First-principles data

Compound  Symmetry  System  Functional  Remark  Result
amorphous mixed oxide of indium, gallium and zinc in the atomic proportions 2:3:1  -  Ga atom (bonded to 4 O; to 5 O without the defect; 3.30 Å from the defect) at interstitial H (charge -1; as a hydroxyl; nearest metals Ga at 2.3 Å, Zn at 2.5 Å, In at 2.6 Å, Ga at 3.1 Å and In at 3.1 Å)  r2SCAN  such values missed their lab check; a learned potential made the glass; metals trap two of the electrons, and in HSE06 such forms are almost never as stable as charge +1; includes a lasting rearrangement of the glass  ⁷¹Ga quadrupolar coupling constant C_Q 24.1 MHz; asymmetry parameter η of the electric field gradient tensor 0.28
dimer-reconstructed Ge(100)-(2×1) surface with each dimer atom capped by one H  -  etch step (*Ge)2GeI2 + I(g) → (*Ge)GeI3 + *Ge• (I• breaking the Ge-Ge back bond; once the site has reacted with 1 HI), surface unit cell of 1.28 nm²  rev-vdW-DF2//r²SCAN+rVV10  r2SCAN+rVV10 missed its lab check on barriers; a structure isn't fully relaxed; its electronic state is in doubt; semilocal DFT tends to lower or remove radicals' barriers; the saddle may be that of another motion; without the halogen atom's spin-orbit coupling  saddle-point energy relative to the separated reactants -0.82 eV
the gas-phase oxidative addition Cu(acac) + CH3CH2I → Cu(C2H5)(acac)I  -  acac: acetylacetonate  ωB97M-V//ωB97X-D3(BJ)  -  Eckart tunneling coefficient of the highest-lying transition state at 100 °C 1; Eckart tunneling coefficient of the highest-lying transition state at 200 °C 1; Eckart tunneling coefficient of the highest-lying transition state at 300 °C 1; Eckart tunneling coefficient of the highest-lying transition state at 400 °C 1
a free-standing (101) film of 6 cation layers cut from tetragonal (P42/nmc) HfO2  -  indexed on a 3.6 × 3.6 × 5.2 Å cell, bare, doped with 1 Zr for Hf per 45 Å² cell, dopants in the middle layers  r²SCAN+rVV10  not checked against measurements; the doped film is only metastable  layer-resolved mean bond-vector change on doping, cation layer 1 from either surface, face-averaged 0.01 angstrom; layer-resolved mean bond-vector change on doping, cation layer 2 from either surface, face-averaged 0.00 angstrom; layer-resolved mean bond-vector change on doping, cation layer 3 from either surface, face-averaged 0.01 angstrom
transition state for Si penetration into the Rh(111) surface  -  1.8 Si/nm², most stable surface site ↔ most stable subsurface site at 2.15–4.3 Å depth  rev-vdW-DF2  the saddle leads to a state with a displaced host atom  height h of Si above the top atoms of the bare surface -0.29 angstrom; closest silicon–rhodium contact distance 2.22 angstrom; net Bader charge of Si 1.13 e
amorphous In-Ga-O with In:Ga = 1:5  -  O atom (bonded to 1 In and 2 Ga at 1.85 to 2.17 Å), pristine, quenched model 5  r2SCAN  such values missed their lab check; a learned potential made the glass  C_Q (e²qQ/h) of ¹⁷O 6.22 MHz; asymmetry parameter η of the electric field gradient tensor 0.42
amorphous Al₂O₃ surface with OH at an areal density of 7.2 nm⁻²  -  F atom (in F5W; bonded to W) of the adsorbed product of the step O-H* + WF6 → O-WF5* + HF, θ = 0.90 nm⁻²  PBEsol ΔSCF on r²SCAN+rVV10 geometries  not checked against measurements; one small patch, and a learned potential made the glass; the surface is metastable, as it has a lower form; the product may have lower forms; less sure, as electrons probably drifted into a level that the hole pulls down  ΔBE(F 1s) vs. F bonded to W in WF₆(g) -3.01 eV
MgO  Fm-3m  Ti on Mg's site next to a vacancy of Mg, charge -2, spin 1, about C2v symmetry, nucleus: O with 5 Mg at 1.98 to 2.05 Å, 3.65 Å from the atom with the most spin, mean of 2 alike  HSE06  -  isotropic hyperfine interaction with the oxygen-17 nucleus -0.05 MHz; anisotropic ¹⁷O hyperfine coupling constant b (A∥ = a + 2b) -0.23 MHz; ¹⁷O quadrupole coupling constant 1.49 MHz; η_Q 0.00; net spin within the atom's Voronoi cell 0.001 electrons
AlN (wurtzite, overall cation-site occupancy: Mg 25%, Zr 25%, dopants in full columns along c)  -  stress-free conditions, Al₂₄Mg₁₂Zr₁₂N₄₈ computational cell, concerted polarization reversal of the whole cell via the layered hexagonal geometry  HSE06 on r²SCAN+rVV10 geometries  not checked against measurements  ΔE_sw (switching barrier) 63.0 meV per formula unit
zb-Al₀.₇₅Sc₀.₂₅N:Zn,Zr with Zn on 2.08% and Zr on 2.08% of cation sites  -  unstressed, disorder represented by a single Al₃₄Sc₁₂ZrZnN₄₈ quasirandom cell  r²SCAN+rVV10  -  average volume per cation 22.89 Å3
a Ga vacancy near the interface of HfO2 on GaN(0001)  -  6.1 Å into the GaN from interface 1, the Ga face, (0001), of GaN against HfO2, at a site bonded to 4 N  HSE06  one site in one model; a broken-symmetry spin state  spin-only total magnetic moment of the supercell, charge state +1 0.00 μ_B; nearest N–N spacing across the vacancy for q = +1 3.47 angstrom; Hirshfeld spin population of the most spin-polarized atom, N, charge state +1 -0.76 μ_B
nitrogen dangling bond (two silicon neighbors) with added fluorine close to the interface between Si₂N₂O and (001) silicon  -  3.2 Å into the a-Si₂N₂O from interface 2  HISS  one site in one model; the site was built around H, so may be tight; a lower structure may be missing; not checked against measurements  energy required to remove the F atom to a free neutral atom at fixed defect charge 0 2.92 eV; E_bind (isolated F atom reference, E_F = E_VBM(Si), > 0 if bound) 2.92 eV; E_b vs. free F atom (E_F at Si midgap, positive if bound) 2.37 eV; E_b vs. free F atom (E_F = E_C of Si, positive if bound) 1.67 eV
monoclinic HfO₂  P2₁/c  lanthanum atom occupying a hafnium lattice site adjacent to a tungsten atom occupying a hafnium lattice site, charge 0, spin 1/2, about C1 symmetry, nucleus: O with 1 W at 2.08 Å and 3 Hf at 2.18 to 2.29 Å, 2.08 Å from the atom with the most spin  HSE06  -  oxygen-17 hyperfine interaction tensor eigenvalue closest to zero 3.87 MHz; ¹⁷O A-tensor eigenvalue of intermediate magnitude 5.65 MHz; ¹⁷O HFC principal value A_ii (greatest in magnitude) -8.24 MHz; core contribution to the ¹⁷O Fermi contact term 1.69 MHz
(2×1)-reconstructed Si(100) surface with one Si–OH and one Si–H per dimer, all Si–OH on the same side of the row  -  surface Si atom (bonded to H and 2 Si, and to O of the adsorbate; 1.4 Å below the adsorbate-free surface's top heavy atom) beside reacted SOCl2 (split into Cl2S (with no bond to the surface) and O (on Si)), θ = 0.85 nm⁻²  r²SCAN ΔSCF on r²SCAN+rVV10 geometries  its lab check passed, but had no case like this; the surface is metastable, as it has a lower form; other products may be lower  Si 2p3/2 core-level binding energy (CLBE, from the surface's pre-adsorption vacuum level, aligned to one measured peak) 104.75 eV; Si 2p3/2 core-level shift with respect to the substrate line 1.18 eV; ΔBE_initial(Si 2p3/2) vs. substrate peak 0.52 eV; final-state contribution to the Si 2p3/2 core-level shift relative to the substrate peak 0.66 eV
the reaction Ir(MeCp)(chd)* → Ir(cyclo[CH2CHCHCHCHCH])(MeCp)* + H* on Ir(111) precovered with 5.6 CO per nm²  -  1.61 nm² cell, chd: 1,3-cyclohexadiene  optB88-vdW//rev-vdW-DF2  the same calculation in rev-vdW-DF2 missed its lab check on clean surfaces' barriers; includes a transfer of charge that depends on the cell, and is probably overstated  reaction barrier measured from the adsorbed reactant 0.16 eV
SiH₃Cl* → SiH₃* + Cl* on Co/Si-terminated CoSi(100) with 2.6 acac per nm²  -  1.56 nm² cell, acac: acetylacetonate  optB88-vdW//rev-vdW-DF2  the same calculation in rev-vdW-DF2 missed its lab check on clean surfaces' barriers; the barrier may be too high, as the path starts above the reactants' lowest state; the clean surface's cell may differ in width  coverage-induced shift of the transition-state energy from its clean-surface value, both relative to the gas phase 1.18 eV
BaTiO₃ perovskite (1 In replacing Ti, 1 H interstitial, 8-f.u. cell)  -  minimum-energy configuration among those sampled, fully optimized, P1 symmetry, a ≤ b ≤ c in pseudocubic notation  LDA  not checked against measurements; includes local shifts around the defects  average polar shift of Ti in the a direction 0.001 angstrom; average Ti polar off-centering along b 0.024 angstrom; avg. Ti polar shift ∥ c 0.128 angstrom
amorphous mixed oxide of indium, gallium and zinc in the atomic proportions 1:3:6  -  O atom (neighbours Ga at 1.84 Å (which has 4 O), Zn at 1.93 Å (4 O), In at 2.21 Å (6 O); 3.0 Å from the defect) at an O vacancy (charge +2; the missing O was bonded to 1 Ga and 3 Zn; nearest metals Zn at 2.0 Å, Zn at 2.0 Å, Ga at 2.2 Å, Zn at 2.8 Å and Ga at 3.0 Å)  LAK with a full core hole on r²SCAN geometries  such values missed their lab check; a learned potential made the glass; includes a lasting rearrangement of the glass  O K-edge XANES onset shift (same atom, with defect minus without) -1.19 eV; E_centroid(with defect) − E_centroid(without defect) for the same atom's O K-edge absorption -0.20 eV
AlH₂(Me-amd) adsorbed on the Al/Ru-terminated (110) surface of RuAl  -  Me-amd: N,N'-dimethylacetamidinate  r²SCAN+rVV10//rev-vdW-DF2  the same calculation in rev-vdW-DF2 missed its lab check on binding energies; the slab's lower magnetic state isn't used  harmonic free energy of adsorption at 10 Pa and 200 °C -3.10 eV; harmonic free energy of adsorption at 10 Pa and 300 °C -2.84 eV; harmonic free energy of adsorption at 10 Pa and 400 °C -2.58 eV
InAl₃As₄  P4̄3m  erbium atom occupying an aluminum lattice site, ordered compound, μ_i set to the pure elements  rev-vdW-DF2 with HSE06 band edges  the guest's 4f shell is frozen; not checked against measurements  defect formation energy with E_F halfway between the VBM and CBM -0.08 eV; most stable charge state with the Fermi level at midgap 0.00 e
hydroxylated α-cristobalite SiO₂(101) (single silanols, 4.9 OH/nm²)  -  reaction Si-O-H* + SiCl4 → Si-O-SiCl3* + HCl (next cycle's ligand exchange; following O-H* + SiCl4 → O-SiCl3* + HCl and then O-SiCl3* + H2O → O-SiCl2(OH)* + HCl and then O-SiCl2(OH)* + H2O → O-SiCl(OH)2* + HCl and then O-SiCl(OH)2* + H2O → O-Si(OH)3* + HCl; the grafted Si is bonded to one O of the surface), 1.63 nm² surface cell  HSE06-D3(BJ)//r²SCAN+rVV10 with a CCSD(T) cluster correction  r2SCAN+rVV10 missed its lab check on barriers; a higher saddle may lie on the way  reaction barrier with respect to the adsorbed initial state 1.04 eV; saddle-point energy relative to the reactant asymptote 0.54 eV; back-reaction barrier from the surface-bound products 1.21 eV; overall energy barrier including desorption (largest rise from any state to a subsequent one) 1.04 eV
bare (110)-oriented tungsten surface  -  C atom (bonded to 2 H, C and I) of intact adsorbed EtI, θ = 0.88 nm⁻²  PBEsol ΔSCF on r²SCAN+rVV10 geometries  its lab check passed, but had no case like this; at best metastable, as a reacted form is lower  C 1s BE (vs. E_F, one-point calibration to experiment) 284.05 eV
NH₃-assisted hydrolysis of the Si-H bond in SiH(GeH₃)₂-H, a SiGe cluster model, in water  -  with 3 extra explicit water molecules and 1 M etchant, via an associative route other than the lowest route identified  ωB97M-V/C-PCM//B3LYP-D4  this method missed its lab check  Gibbs free energy barrier at 25 °C (largest rise from the reactants or any preceding minimum) 108.1 kJ/mol
HF-mediated Al–As bond scission in the AlAs model cluster AlCl₂(H₂O)-AsH₂ in water  -  3 more waters included explicitly, 1 mol dm⁻³ etchant, proceeds directly with no adduct  ωB97M-V/SMD//B3LYP-D4  this method missed its lab check; the change with temperature is unreliable; the metal has fewer neighbors than in many solids, so may react far more easily than its film; the metal may hold too few waters; ωB97M-V's barriers on metals are below measured ones  Gibbs free energy barrier at 80 °C (largest rise from the reactants or any preceding minimum) 66.8 kJ/mol; log₁₀(k_TST/s⁻¹) per bond (80 °C, [etchant] = 1 M) 3.0
dissociation of adsorbed RuCl₂(CO)₃ into adsorbed RuCl(CO)₃ and Cl on Al-precovered Ru(0001) (13.8 Al atoms per nm²)  -  1.02 nm² surface supercell  RPBE//rev-vdW-DF2  an adsorbed state may be short-lived; it may split as it lands  reaction barrier measured from the adsorbed reactant 0.06 eV
adsorbate-free GaN(101̄0)  -  ordered monolayer of the thiol C7H8S (R-SH → RS* + H*, R = benzyl, H* on a surface anion), 2.43 molecules per square nanometre, with 2 in the computational cell  optB88-vdW on rev-vdW-DF2 geometries  this kind of calculation missed its lab check; such changes were mostly too negative  work function shift ΔΦ on coating (vacuum-level step, excluding band bending) -0.35 eV
amorphous In-Ga-O with In:Ga = 2:1  -  10 non-hydroxyl O atoms (those within 4 Å of the defect) at interstitial H (charge -1; as a hydroxyl; nearest metals In at 2.6 Å, In at 2.6 Å, In at 2.8 Å, In at 2.9 Å and In at 3.3 Å)  r2SCAN  not checked against measurements; a learned potential made the glass; metals trap two of the electrons, and in HSE06 such forms are almost never as stable as charge +1; without the cell's charged background, about 0.2 eV higher per unit of positive charge  mean initial-state ΔE_B(O 1s) relative to the same atoms with no defect 0.02 eV
Ti–N bond cleavage in TiF₃-NH₂ (a cluster model of an oxidized titanium nitride surface) by HF₂⁻ in aqueous solution  -  3 addl. explicit H2O, 1 M etchant, alt. path (not lowest found), ligand association at the metal first  ωB97M-V/SMD//B3LYP-D4  this method missed its lab check; the metal has fewer neighbors than in many solids, so may react far more easily than its film; the metal may hold too few waters; ωB97M-V's barriers on metals are below measured ones  Gibbs free energy barrier at 25 °C (largest rise from the reactants or any preceding minimum) 59.1 kJ/mol
TaAl₃  I4/mmm  D0₂₂ structure, P = 4 GPa held constant, shear system (001)[010], other stresses relaxed, stress and strain taken relative to the state at pressure  r2SCAN  past the first instability in r2SCAN  relative volume change at 24.5% shear strain 4.5 %; relative volume change at 28% shear strain 5.6 %; relative volume change at 30% shear strain 6.2 %; relative volume change at 31.5% shear strain 6.7 %; relative volume change at 32.4% shear strain 6.8 %; relative volume change at 33.2% shear strain 6.9 %
tetragonal (P42/nmc) HfO2 with Al on 3.12% of the cation sites, Sc on 3.12% of the cation sites and compensating vacancies on 1.56% of the O sites  -  stress-free, one quasi-random Hf30AlScO63 cell  PBEsol  not checked against measurements; the tetragonal cell is distorted, and is tetragonal only on average  ε_∞ (mean) 5.04
ZrSiO₄  I4₁/amd  sulfur atom occupying an oxygen lattice site adjacent to an oxygen monovacancy, in the lowest-lying minimum on its diffusion path  r2SCAN  not checked against measurements  algebraically smallest eigenvalue of P_ij, the elastic dipole tensor, in the +2 charge state with E_F at the valence-band edge (positive if the crystal expands) 3.0 eV; middle of the three eigenvalues of the elastic dipole P, charge state q = +2, Fermi level pinned at the VBM, P > 0 for expansion 12.9 eV; largest eigenvalue of the defect force-dipole tensor at charge +2, with the Fermi level at the valence band edge (positive when the defect expands the lattice) 21.4 eV
(111) CdF₂ surface  -  reaction Cd* + 2 F* + 2 HCOOH(g) → Cd vacancy + Cd(HCOO)2(g) + 2 HF(g) at a top Cd atom (originally bonded to 7 F), surface unit cell of 1.50 nm²  rev-vdW-DF2//r²SCAN+rVV10  r2SCAN+rVV10 missed its lab check on which materials etch  overall ΔE per removed atom 3.10 eV